Crystal & Space group & Theory & ω$_{max}$(Γ) of the simulation cell [cm⁻¹] \\
\hline
Pb$_{3}$SSe$_{2}$ & C2/m & PBEsol & 200.2 \\
chalcopyrite-type ZnSiP$_{2}$ & - & PBEsol & 483.0 \\